a-Si-Ge-O (cation ratio Si:Ge = 64:36) by r2SCAN+rVV10 (remark: a learned potential made the glass) -> vibrational specific heat (harmonic, T = 100 K) 0.240 J/(g K), vibrational specific heat (harmonic, T = 150 K) 0.363 J/(g K), vibrational specific heat (harmonic, T = 200 K) 0.464 J/(g K), vibrational specific heat (harmonic, T = 250 K) 0.548 J/(g K), vibrational specific heat (harmonic, T = 300 K) 0.617 J/(g K), vibrational specific heat (harmonic, T = 400 K) 0.722 J/(g K)